DFT results

When an In atom (bonded to 6 O at 2.10 to 2.32 Å) in amorphous form of In$_2$O$_3$ (quenched sample no. 5, free of defects) is calculated with HSE06 on r2SCAN geometries (remark: such values missed their lab check, which had only other elements; a learned potential made the glass), the QCC C_Q for In-115 is -139 MHz.
When an In atom (neighbours O at 2.09, 2.15, 2.16, 2.23 and 2.27 Å; nearest metal Ga at 3.12 Å; 3.55 Å from the defect) at an O vacancy (charge +2; the missing O was bonded to 2 In and 1 Ga; nearest metals Ga at 2.0 Å, In at 2.2 Å, In at 2.6 Å, In at 3.0 Å and Ga at 3.4 Å) in amorphous In-Ga oxide (In:Ga = 2:1) is calculated with LAK on r2SCAN geometries (remark: such values missed their lab check, which had only other elements; a learned potential made the glass), the QCC C_Q for In-115 is -222 MHz and the η$_Q$ is 0.66.
When an In atom (bonded to 6 O at 2.09 to 2.24 Å) in amorphous indium gallium zinc oxide with an atomic ratio of In:Ga:Zn = 1:1:4 (quenched sample no. 5, free of defects) is calculated with r2SCAN (remark: such values missed their lab check, which had only other elements; a learned potential made the glass), the QCC C_Q for In-115 is -165 MHz and the η$_Q$ is 0.78.
When an In atom (bonded to 5 O and 1 H; to 6 O without the defect; 2.00 Å from the defect) at an O vacancy holding one H (charge +1; as H on metal; the missing O was bonded to 3 In; nearest metals In at 2.1 Å, In at 2.2 Å, In at 2.9 Å, In at 3.7 Å and In at 3.7 Å) in amorphous indium gallium zinc oxide with an atomic ratio of In:Ga:Zn = 4:1:1 is calculated with HSE06 on r2SCAN geometries (remark: such values missed their lab check, which had only other elements; a learned potential made the glass; the sign means little, as η is near 1), the QCC C_Q for In-115 is -146 MHz.
We ran HSE06 on r2SCAN geometries on an In atom (with a share of the trapped electrons; neighbours O at 2.11, 2.11, 2.26 and 2.42 Å; nearest metal Ga at 2.74 Å; 1.66 Å from the defect) at an O vacancy with one H 3.6 Å away (charge -1; as H on metal; the missing O was bonded to 3 In and 1 Ga; the metals nearest to the vacant site are Ga at 1.3 Å, In at 1.7 Å, In at 2.6 Å, In at 2.6 Å and In at 3.7 Å) in amorphous In-Ga oxide (In:Ga = 3:1) (remark: such values missed their lab check, which had only other elements; a learned potential made the glass; metals trap two of the electrons, and in HSE06 such forms are almost never as stable as charge +1) and found that its QCC C_Q for In-115 is -303 MHz and its η$_Q$ is 0.61.
When an In atom (bonded to 6 O; to 5 O without the defect; 2.98 Å from the defect) at an O vacancy (charge +2; the missing O was bonded to 2 In and 1 Ga; nearest metals In at 2.2 Å, Ga at 2.8 Å, In at 3.0 Å, Zn at 3.2 Å and Ga at 3.3 Å) in amorphous In-Ga-Zn oxide (In:Ga:Zn = 1:3:2) is calculated with LAK on r2SCAN geometries (remark: such values missed their lab check, which had only other elements; a learned potential made the glass), the QCC C_Q for In-115 is 328 MHz.
We ran HSE06 on r2SCAN geometries on an In atom (bonded to 5 O; 3.93 Å from the defect) at an O vacancy (charge 0; the missing O was bonded to 2 In and 2 Zn; nearest metals In at 1.5 Å, Zn at 1.9 Å, Zn at 2.4 Å, In at 2.5 Å and Zn at 2.9 Å) in non-crystalline In-Zn oxide of metal composition In:Zn = 1:2 (remark: such values missed their lab check, which had only other elements; a learned potential made the glass; includes a lasting rearrangement of the glass) and found that its QCC C_Q for In-115 is 107 MHz.
We ran r2SCAN on an In atom (bonded to 5 O; 2.57 Å from the defect) at an O vacancy holding two H (charge +2; as one H on metal and a hydroxyl; the missing O was bonded to 3 In and 1 Zn; nearest metals Zn at 1.9 Å, In at 2.1 Å, In at 2.2 Å, Ga at 3.7 Å and In at 3.8 Å) in amorphous indium gallium zinc oxide with an atomic ratio of In:Ga:Zn = 2:1:2 (remark: such values missed their lab check, which had only other elements; a learned potential made the glass) and found that its QCC C_Q for In-115 is -192 MHz and its η$_Q$ is 0.40.
When an In atom (bonded to 5 O at 2.06 to 2.20 Å) (the lower in coupling of 2 such) in amorphous indium gallium zinc oxide with an atomic ratio of In:Ga:Zn = 3:2:1 (quenched sample no. 8, free of defects) is calculated with r2SCAN (remark: such values missed their lab check, which had only other elements; a learned potential made the glass; the sign means little, as η is near 1), the QCC C_Q for In-115 is 174 MHz and the η$_Q$ is 0.94.
When an In atom (bonded to 5 O; 3.97 Å from the defect) (the lower in coupling of 2 such) at an O vacancy holding one H (charge +1; as H on metal; the missing O was bonded to 3 In and 1 Zn; nearest metals In at 1.8 Å, In at 2.0 Å, Zn at 2.2 Å, In at 2.4 Å and In at 3.4 Å) in amorphous In-Zn oxide (In:Zn = 5:1) is calculated with LAK on r2SCAN geometries (remark: such values missed their lab check, which had only other elements; a learned potential made the glass; includes a lasting rearrangement of the glass), the QCC C_Q for In-115 is -188 MHz.
When an In atom (bonded to 6 O at 2.12 to 2.24 Å) in amorphous indium gallium zinc oxide with an atomic ratio of In:Ga:Zn = 1:3:6 (quenched sample no. 5, free of defects) is calculated with HSE06 on r2SCAN geometries (remark: such values missed their lab check, which had only other elements; a learned potential made the glass), the QCC C_Q for In-115 is -102 MHz.
When an In atom (bonded to 6 O; 3.42 Å from the defect) at an O vacancy (charge +2; the missing O was bonded to 3 In and 1 Zn; nearest metals In at 2.3 Å, In at 2.5 Å, In at 2.6 Å, In at 2.8 Å and Zn at 2.9 Å) in non-crystalline In-Zn oxide of metal composition In:Zn = 2:1 is calculated with r2SCAN (remark: such values missed their lab check, which had only other elements; a learned potential made the glass; includes a lasting rearrangement of the glass), the QCC C_Q for In-115 is 215 MHz and the η$_Q$ is 0.73.
When an In atom (bonded to 7 O; 3.41 Å from the defect) at an O vacancy holding one H (charge +1; as H on metal; the missing O was bonded to 2 Ga; nearest metals Ga at 1.8 Å, Ga at 2.0 Å, Ga at 2.7 Å, In at 3.3 Å and In at 3.6 Å) in non-crystalline In-Ga oxide of metal composition In:Ga = 1:2 is calculated with r2SCAN (remark: such values missed their lab check, which had only other elements; a learned potential made the glass), the QCC C_Q for In-115 is -66 MHz and the η$_Q$ is 0.17.
We ran HSE06 on r2SCAN geometries on an In atom (neighbours O at 2.07, 2.08, 2.17, 2.23 and 2.24 Å; nearest metal Zn at 3.08 Å; 3.94 Å from the defect) at an O vacancy (charge +2; the missing O was bonded to 3 In and 1 Zn; nearest metals In at 2.0 Å, Zn at 2.3 Å, In at 2.4 Å, In at 2.7 Å and In at 3.5 Å) in non-crystalline In-Zn oxide of metal composition In:Zn = 1:3 (remark: such values missed their lab check, which had only other elements; a learned potential made the glass; includes a lasting rearrangement of the glass; the sign means little, as η is near 1) and found that its QCC C_Q for In-115 is 319 MHz and its η$_Q$ is 0.94.
When an In atom (bonded to 6 O at 2.12 to 2.22 Å) in amorphous indium gallium zinc oxide with an atomic ratio of In:Ga:Zn = 10:1:1 (quenched sample no. 7, free of defects) is calculated with r2SCAN (remark: such values missed their lab check, which had only other elements; a learned potential made the glass), the QCC C_Q for In-115 is 71 MHz and the η$_Q$ is 0.59.
We ran HSE06 on r2SCAN geometries on an In atom (bonded to 5 O; 3.41 Å from the defect) at an O vacancy holding one H (charge -1; as H on metal; the missing O was bonded to 1 In, 2 Ga and 1 Zn; nearest metals Ga at 1.5 Å, Zn at 1.7 Å, In at 2.4 Å, Ga at 2.5 Å and Ga at 2.9 Å) in amorphous InGaZnO4 (remark: such values missed their lab check, which had only other elements; a learned potential made the glass; it may ionize in a larger cell; metals trap two of the electrons, and in HSE06 such forms are almost never as stable as charge +1) and found that its QCC C_Q for In-115 is 287 MHz.